Simulation summary

crystal  space group  functional  maximum local magnetic moment [μB]
O11Ti6  P1, triclinic  r2SCAN+U  0.60